Simulation summary

gaseous InMe2(CH2SiMe3), name: dimethyl(trimethylsilylmethyl)indium by G0W0@ωB97X-D3(BJ)//ωB97X-D3(BJ) → vertical ionization energy from occupied level 1 (counted from the HOMO, degenerate levels as one) 8.7 eV
gaseous PdCpH, name: (cyclopentadienyl)hydridopalladium by binary-encounter-Bethe (BEB) theory on Hartree-Fock orbitals with an ωB97M-V threshold (remark: not checked against measurements) → total electron ionization (EI) cross-section maximum 16.7 Å², electron energy at the ionization cross section maximum 76 eV
diniobium nitride in #162, Y diffusion by exchange with a vacancy, Nb-site substitutional–vacancy pair, vacancy also on the Nb site by RPBE on r2SCAN geometries (remark: not checked against measurements; activation energies built on it missed their lab check) → migration energy in the (001) plane 3.24 eV, upper bound on the migration barrier for three-dimensional diffusion 3.49 eV, maximum saddle-point energy of the dopant-moving jumps, with the lowest dopant–vacancy pair as zero 1.95 eV
MoO2(C5H7O2)2 on the Mo(321) surface precovered with 5.4 Si per nm², 1.67 nm² cell, acac: acetylacetonate by rev-vdW-DF2 (remark: this method missed its lab check on clean surfaces; an adsorbed state may be short-lived; the clean surface was searched harder than the layer; it binds differently on the clean surface) → adsorption energy difference from the bare surface (positive if weaker) 3.15 eV
O/Ir(111) at θ = 1/4 ML, fcc hollow sites, (2×2), band of the skeletal bend at CH bonded to two C and Pt (mixed with the skeletal bend at C bonded to three C and Pt; one mode per cell) at the reacting site after the step Pt(MeCp)Me3 → C9H15Pt* + H* (Pt(MeCp)Me3 dissociates at a C-H bond of the ring's methyl), A_cell = 1.0 nm² by DFT (PBEsol) (remark: not checked against measurements; the product may have lower forms) → infrared intensity I⊥ (per cell, field perpendicular to the surface plane) 3.4 km/mol
hexagonal lanthana, defect pair of an O vacancy and substitutional Sr on the La site, charge +1, on the O site with 4 La at 2.37 to 2.45 Å, atom: O with 5 La at 2.63 to 2.78 Å and 1 Sr at 2.68 Å, 2.7 Å from the defect by PBEsol ΔSCF on r2SCAN geometries (remark: such values missed their lab check) → ΔEB(O 1s) relative to the same site in the perfect lattice -0.01 eV, O 1s core-level binding energy shift relative to the average over O sites in the perfect crystal -0.26 eV
oxygen vacancy near the a-Al2O3/β-Ga2O3(-201) interface, 5.0 Å into the amorphous Al2O3 from interface 1, at a site bonded to 3 Al, Fermi level at the VBM of β-Ga2O3, against O2 molecules by DFT (r2SCAN) (remark: one site in one model; not checked against measurements) → defect formation energy in charge state +1 3.22 eV, defect formation energy in charge state 0 6.51 eV
monoclinic ZrO2 in P21/c, F on O's site next to interstitial F, charge -1, spin 1/2, on the O site with 3 Zr at a mean 2.09 Å, about C1 symmetry, nucleus: Zr with 6 O at 2.13 to 2.30 Å and 2 F at 2.31 to 2.52 Å, with the most spin by PBEsol on HSE06 geometries → net spin within the atom's Voronoi cell 0.353 electrons
ditantalum nitride in #162, S at an interstitial site, minimum-energy configuration, S_N plus kicked-out N, S coordination 6 Ta + 1 N, off-lattice host N by DFT (r2SCAN) → shortest sulfur-tantalum distance 2.30 angstrom, shortest sulfur-nitrogen distance 2.68 angstrom, distance from S to the nearest ideal N lattice site (vacant) 0.19 angstrom
amorphous indium-gallium oxide (3:1 In:Ga), O atom (bonded to 4 In; 2.70 Å from the defect) at an O vacancy holding one H (charge -1; as H on metal; the missing O was bonded to 4 In; nearest metals In at 1.7 Å, In at 2.3 Å, In at 2.4 Å, In at 2.7 Å and In at 3.2 Å) by DFT (r2SCAN) (remark: such values missed their lab check; a learned potential made the glass; it may ionize in a larger cell; metals trap two of the electrons, and in HSE06 such forms are almost never as stable as charge +1) → ¹⁷O C_Q 2.96 MHz, quadrupole asymmetry parameter η 0.55
one-electron reduction of aqueous [CuF(H2O)5]²⁺ to [CuF(H2O)5]⁺ by ωB97M-V/SMD//B3LYP-D4 with 12 explicit outer waters (remark: the method's mean absolute error on like measurements is 0.19 V; a species often fell apart among outer waters) → standard reduction potential E° versus the standard hydrogen electrode 2.81 V
otherwise adsorbate-free InAs(110) surface, reaction Ga(CH3)2* → GaCH3* + CH3(g) (desorption of a radical) at a surface As atom, lateral cell area of 1.57 nm² by HSE06-D3(BJ)//r2SCAN+rVV10 (remark: not checked against measurements; includes a rearrangement of the surface) → energy of desorption 3.06 eV
hexagonal gallium nitride, defect pair of a N vacancy and substitutional Mn on the Ga site, charge +2, spin 3/2, about Cs symmetry, nucleus: N with 1 Mn at 1.91 Å and 3 Ga at 1.98 to 1.99 Å, 1.91 Å from the atom with the most spin by hybrid DFT (HSE06) (remark: may be spin-contaminated) → isotropic part of the nitrogen-14 hyperfine tensor -5.22 MHz, nitrogen-14 anisotropic hyperfine parameter (A∥ − a)/2 -2.36 MHz, ¹⁴N nuclear quadrupole coupling constant 1.09 MHz, η 0.28, net spin within the atom's Voronoi cell -0.086 electrons, s-projected spin magnetization within the atom's PAW sphere -0.007 electrons
In-Ga-Zn oxide (amorphous, 2:3:1 metal atomic ratio), O atom (bonded to 2 In, 1 Ga and 1 Zn; 3.05 Å from the defect) at an O vacancy (charge 0; the missing O was bonded to 2 In and 1 Ga; nearest metals Ga at 1.5 Å, In at 2.4 Å, In at 2.5 Å, Zn at 2.9 Å and Ga at 2.9 Å) by DFT (r2SCAN) (remark: not checked against measurements; a learned potential made the glass; with the core hole its sign may differ) → initial-state O 1s core-level binding energy shift relative to the O average in the defect-free film 0.01 eV, initial-state contribution to the O 1s binding energy shift, referenced to the same atom with no defect present 0.12 eV
Co on Mo sites at the (211) twin boundary in C11b MoSi2, on the most open Mo site of the GB, 1 solute/0.85 nm² by DFT (r2SCAN) (remark: not checked against measurements) → energy change on moving the solute from a substitutional site in bulk MoSi2 to the segregation site -0.16 eV
amorphous InGaZnO4 with 6.9 OH per nm², band of the O-H stretch of hydrogen-bonded OH bonded to Ga (one mode per cell) at the reacting site before the step O-ZrCl3* + H2O → O-ZrCl2(OH)* + HCl (earlier: ZrCl4 binds at O-H and loses Cl as HCl), 1.2 nm² cell by rev-vdW-DF2 (remark: such values missed their lab check in r2SCAN+rVV10; one small patch, and a learned potential made the glass; other bonds also changed, which the equation doesn't show) → wave number (harmonic) 3506 cm^-1